Computed values

At the LAK on r2SCAN geometries level, a Zn atom (neighbours O at 1.98, 2.03, 2.04 and 2.14 Å; H at 1.71 Å; nearest metal Ga at 2.84 Å; 1.71 Å from the defect) at interstitial H (charge -1; as H on metal; nearest metals Zn at 1.7 Å, Ga at 1.8 Å, Zn at 2.7 Å, Ga at 2.9 Å and Zn at 3.0 Å) in amorphous form of InGaZnO4 (remark: such values missed their lab check; a learned potential made the glass; usually not the lowest form at this charge) shows a ⁶⁷Zn NQCC (C_Q) of -14.5 MHz and an electric field gradient asymmetry parameter of 0.79.